Task: estimate the rev-vdW-DF2 result for CH₂CHCHC on Si-terminated C54-TiSi₂(111) (remark: this method missed its lab check; the surface itself rearranges).
Answer: formation energy (against CH4(g) and H2(g)) 4.23 eV

Q: What does r2SCAN on HSE06 geometries give for the Mg-vacancy pair (Mg_{Hf}–V_{O}) in baddeleyite-type hafnia (charge +1, spin 1/2, on the O site with 3 Hf at a mean 2.08 Å, about C1 symmetry, nucleus: Hf with 7 O at 2.02 to 2.24 Å, 2.18 Å from the atom with the most spin) (remark: this charge is never the stable one; the isotropic part lacks core polarization)?
A: The isotropic ¹⁷⁷Hf hyperfine coupling a is -16.4 MHz and the axial ¹⁷⁷Hf hyperfine coupling b (A∥ = a + 2b) is -0.54 MHz.

Task: estimate the LAK + Boltzmann transport with a constant relaxation time result for cubic rhenium trioxide (r2SCAN structure) (remark: the same calculation in r2SCAN missed its lab check on Hall coefficients for a constant mean free path).
Answer: ordinary weak-field Hall coefficient at 295 K (negative if electron-like) -2.49 ×10⁻¹⁰ m³/C

Q: What does ωB97M-V//ωB97X-D3(BJ) give for gaseous MoO2Cl2(py) (name: dichlorodioxo(pyridine)molybdenum)?
A: The Mo 4d share of the extra electron's orbital in the relaxed anion is 61 %, the O 2p share of the extra electron's orbital in the relaxed anion is 19 %, the Cl 3p share of the extra electron's orbital in the relaxed anion is 13 %, the share of the extra electron's orbital in the relaxed anion that lies outside the free atoms' occupied shells is 5 % and the root-mean-square radius of the extra electron's orbital in the relaxed anion is 1.6 Å.